BaCa5 (space group Cmmm)
functional: r²SCAN
Ba 5p orbital occupancy per atom: 6.0
band center ε_5p − E_F of occupied Ba states: -14.35 eV

HfIn (space group P4/mmm)
functional: r²SCAN
Hf 5d orbital occupancy per atom: 3.1
band center ε_5d − E_F of occupied Hf states: -1.80 eV
In 5s orbital occupancy per atom: 1.0
band center ε_5s − E_F of occupied In states: -6.39 eV
In 5p orbital occupancy per atom: 2.3
band center ε_5p − E_F of occupied In states: -3.20 eV

Sr3Ag2Fe2O5S2 (space group I4/mmm)
functional: r²SCAN
Ag 4d orbital occupancy per atom: 9.8
centroid of the occupied Ag 4d PDOS (E_VBM = 0): -3.60 eV
Fe 3d orbital occupancy per atom: 5.8
centroid of the occupied Fe 3d PDOS (E_VBM = 0): -4.06 eV
O 2p orbital occupancy per atom: 5.2
centroid of the occupied O 2p PDOS (E_VBM = 0): -2.96 eV

Pd6Cu3Ag2 (space group R-3m)
functional: r²SCAN
Pd 4d orbital occupancy per atom: 9.4
band center ε_4d − E_F of occupied Pd states: -2.46 eV
Cu 3d orbital occupancy per atom: 9.8
band center ε_3d − E_F of occupied Cu states: -2.12 eV
Ag 4d orbital occupancy per atom: 9.9
band center ε_4d − E_F of occupied Ag states: -4.47 eV

Ba3HfNb4O15 (space group P4bm)
functional: r²SCAN
Ba 5p orbital occupancy per atom: 5.9
centroid of the occupied Ba 5p PDOS (E_VBM = 0): -10.75 eV
Hf 5d orbital occupancy per atom: 1.7
centroid of the occupied Hf 5d PDOS (E_VBM = 0): -2.96 eV
Nb 4d orbital occupancy per atom: 2.5
centroid of the occupied Nb 4d PDOS (E_VBM = 0): -3.83 eV

cubic RbBH4 (space group F-43m)
functional: r²SCAN
Rb 4p orbital occupancy per atom: 6.0
centroid of the occupied Rb 4p PDOS (E_VBM = 0): -8.02 eV
B 2p orbital occupancy per atom: 2.9
centroid of the occupied B 2p PDOS (E_VBM = 0): -0.35 eV
H 1s orbital occupancy per atom: 1.0
centroid of the occupied H 1s PDOS (E_VBM = 0): -1.53 eV

TlAg2GaTe4 (space group I-4)
functional: r2SCAN+rVV10
Tl 6s orbital occupancy per atom: 1.4
centroid of the occupied Tl 6s PDOS (E_VBM = 0): -6.78 eV
Tl 6p orbital occupancy per atom: 1.6
Ag 4d orbital occupancy per atom: 9.9
centroid of the occupied Ag 4d PDOS (E_VBM = 0): -3.97 eV
Ga 4s orbital occupancy per atom: 1.2

GdBe2B4O8(BO3) (space group Pna2_1)
functional: r²SCAN
O 2p orbital occupancy per atom: 4.9
centroid of the occupied O 2p PDOS (E_VBM = 0): -2.97 eV

ScTaNbO6 (space group P42nm)
functional: r²SCAN
O 2p orbital occupancy per atom: 4.9
centroid of the occupied O 2p PDOS (E_VBM = 0): -5.45 eV

Au2Bi3 (space group P2_1/m)
functional: r2SCAN+rVV10
Au 5d orbital occupancy per atom: 9.6
band center ε_5d − E_F of occupied Au states: -5.01 eV
Bi 6s orbital occupancy per atom: 1.9
band center ε_6s − E_F of occupied Bi states: -11.04 eV
Bi 6p orbital occupancy per atom: 3.2
band center ε_6p − E_F of occupied Bi states: -3.03 eV

AgZnAsS3 (space group Cc)
functional: r²SCAN
As 4p orbital occupancy per atom: 2.7
S 3p orbital occupancy per atom: 4.8
centroid of the occupied S 3p PDOS (E_VBM = 0): -2.89 eV

InGa2Te4 (space group P-42m)
functional: r2SCAN+rVV10
Te 5s orbital occupancy per atom: 1.7
band center ε_5s − E_F of occupied Te states: -12.29 eV
Te 5p orbital occupancy per atom: 4.2
band center ε_5p − E_F of occupied Te states: -3.84 eV

Co3PtTe8 (space group C2/m)
functional: r2SCAN+rVV10
Co 3d orbital occupancy per atom: 8.0
band center ε_3d − E_F of occupied Co states: -1.62 eV
Pt 5d orbital occupancy per atom: 8.9
band center ε_5d − E_F of occupied Pt states: -4.11 eV
Te 5s orbital occupancy per atom: 1.9
band center ε_5s − E_F of occupied Te states: -11.58 eV

Eu2Ta2O7Cl2 (space group C2/m)
functional: r²SCAN
O 2p orbital occupancy per atom: 4.9
centroid of the occupied O 2p PDOS (E_VBM = 0): -2.44 eV
Cl 3p orbital occupancy per atom: 5.4
centroid of the occupied Cl 3p PDOS (E_VBM = 0): -1.56 eV

Sr2SnSbS5 (space group Cmc21)
functional: r2SCAN+rVV10
Sn 5s orbital occupancy per atom: 1.4
band center ε_5s − E_F of occupied Sn states: -8.35 eV
Sn 5p orbital occupancy per atom: 2.0
Sb 5s orbital occupancy per atom: 1.9
band center ε_5s − E_F of occupied Sb states: -9.31 eV
Sb 5p orbital occupancy per atom: 2.4

Au3Sb (space group Pnma)
functional: r²SCAN
Au 5d orbital occupancy per atom: 9.7
band center ε_5d − E_F of occupied Au states: -4.57 eV
Sb 5s orbital occupancy per atom: 1.9
band center ε_5s − E_F of occupied Sb states: -9.47 eV
Sb 5p orbital occupancy per atom: 3.4
band center ε_5p − E_F of occupied Sb states: -3.90 eV